Simulation summary

We ran PBE0-D3(BJ)//ωB97X-D3(BJ) on the gas-phase ion-pair formation e⁻ + iPrCp → C8H10⁺ (SMILES CC(C)C1=CC=C[C]1) (rearranged) + H⁻ + e⁻ (parent molecule: isopropylcyclopentadienyl radical) (remark: not checked against measurements) and found that its thermochemical threshold at 0 K is 11.27 eV.